First-principles data

formula, symmetry, method, remark, result
C30H28S2, P-1, r2SCAN+rVV10, -, average C Bader charge -0.05 e; average H Bader charge 0.03 e; average S Bader charge 0.32 e
triclinic GeKS2SeTl, P-1, r2SCAN+rVV10, -, electron mass 13° off the [111] direction 0.82 m0; electron eff. mass (26° off the (100) normal) 1.0 m0; electron mass 8° off the [01−1] direction 2.1 m0
orthorhombic Li2PbNiO4 (lithium lead nickel oxide), Imma, r2SCAN+U, -, Ni–O nearest-neighbor distance 2.12 Å; Pb–O nearest-neighbor distance 2.12 Å; Li–O nearest-neighbor distance 2.14 Å
orthorhombic LaZrS3 (lanthanum zirconium sulfide), Cmcm, DFT-r2SCAN, -, abs(C_Q) for Zr 11.6 MHz; highest Zr NQR frequency 3.40 MHz
orthorhombic C2GeSc4, Cmcm, DFT-r2SCAN, -, Drude plasma frequency 2.64 eV; rms Fermi velocity ⟨v_F²⟩^(1/2) 4.27 ×10⁵ m/s; ρλ 37.1 ×10⁻¹⁶ Ω m²; lowest plasma frequency ω_p 1.46 eV; maximum plasma frequency 3.93 eV; resistivity–mean free path product along the best axis 19.7 ×10⁻¹⁶ Ω m²
rhombohedral Cs4Y3PaS8 (cesium yttrium protactinium sulfide), R-3m, r2SCAN+rVV10, -, magnetic moment 0.00 μ_B/atom
Na2Sr2USe6, C2/m, r2SCAN+rVV10, -, energy separation between the two highest valence bands 0.25 eV
PtVSe5, Cmcm, r2SCAN+rVV10, -, Pt–Se nearest-neighbor distance 2.49 Å; V–Se nearest-neighbor distance 2.52 Å
orthorhombic Co3IrSi2 (cobalt iridium silicide), Pmc21, DFT-r2SCAN, -, E_form -0.36 eV atom⁻¹
rhombohedral ordered Ba0.5Ca0.5Se, R3m, r2SCAN+rVV10 shifted to the HSE06 gap, -, static index of refraction (electronic only) 2.25; electronic contribution to the dielectric constant 5.04; refractive index at 589 nm 2.37; optical birefringence (λ → ∞) 0.075; birefringence Δn at 589 nm 0.103; reciprocal dispersive power 13
tetragonal Y-Cu-Ga compound YCu2Ga2, P4/nmm, DFT-r2SCAN, -, elastic constant C11 166 GPa; elastic constant C12 56.0 GPa; elastic constant C13 91.2 GPa; elastic constant C33 139 GPa; elastic constant C44 49.0 GPa; elastic constant C66 41.0 GPa
Sr3Pd2O5, Immm, DFT-r2SCAN, -, N(E_F) 0.057 per eV per atom
rhombohedral Sr-Ca-Cu-Zn compound SrCaCuZn, R3m, r2SCAN+rVV10, -, Bader volume averaged over Sr sites 29.8 Å^3; Bader volume averaged over Ca sites 30.2 Å^3; Bader volume averaged over Cu sites 28.9 Å^3; Bader volume averaged over Zn sites 29.9 Å^3
rhombohedral Mg-Zn-Al compound Mg4Zn2Al, R-3m, DFT-r2SCAN, -, Zn 3d PDOS at E_F (states/eV/Zn atom) 0.006; Al 3p PDOS at E_F (states/eV/Al atom) 0.27
trigonal CsCuOsBr6 (cesium copper osmium bromide), P312, r2SCAN+rVV10, -, E above hull 116 meV atom⁻¹; energy of cohesion 3.11 eV atom⁻¹; D_calc 4.73 g/cm^3; formation energy E_f calculated with spin–orbit coupling (SOC) -0.631 eV atom⁻¹
monoclinic Zr-Pd-Zn compound Zr2PdZn2, C2/m, DFT-r2SCAN, -, EFG tensor eigenvalue V_zz for Pd 9.81 ×10²¹ V/m²; asymmetry parameter of the electric field gradient at Pd 0.12; abs(C_Q) for Pd 157 MHz; highest Pd NQR frequency 46.8 MHz
orthorhombic CuSbSe, Pnma, DFT-r2SCAN, -, reflectivity for light of wavelength 450 nm 44 %; reflectivity for light of wavelength 550 nm 40 %; reflectivity for light of wavelength 633 nm 40 %; reflectivity for light of wavelength 650 nm 40 %
Cs3Tb2YTe6, C2/m, DFT-HSE06, 4f levels left out, calculated electronic band gap 1.90 eV
PbFCl-type barium fluorobromide, -, r2SCAN+rVV10, -, abs(C_Q) for Br 12.8 MHz; highest Br NQR frequency 6.41 MHz; EFG tensor eigenvalue V_zz for F -0.36 ×10²¹ V/m²; asymmetry parameter of the electric field gradient at F 0.00
orthorhombic AsGdTe, Pnma, r2SCAN+rVV10, -, largest local spin moment inside an integration sphere 7.05 μB; energy difference E_non-AM − E_AM between the most stable non-altermagnetic and altermagnetic orders -4.2 meV per magnetic atom
Hf4TiCu, P4/mmm, DFT-r2SCAN, -, density of states at the Fermi level with spin-orbit coupling 0.82 per eV per atom; atomisation energy per atom including spin-orbit effects 5.46 eV atom⁻¹
SrCa3Pt2, Pmc21, DFT-r2SCAN, -, EFG tensor eigenvalue V_zz for Sr 2.40 ×10²¹ V/m²; asymmetry parameter of the electric field gradient at Sr 0.06; abs(C_Q) for Sr 17.7 MHz; highest Sr NQR frequency 2.94 MHz
orthorhombic La4Rh8P9 (lanthanum rhodium phosphide), Cmcm, DFT-r2SCAN, -, average La Bader charge 1.62 e; average Rh Bader charge -0.31 e; average P Bader charge -0.44 e
tetragonal Ti10AuSb5 (titanium gold antimonide), I422, DFT-r2SCAN, -, CIE L* 71; CIE a* 5; yellowness (b*) 2; metric chroma C*_ab 6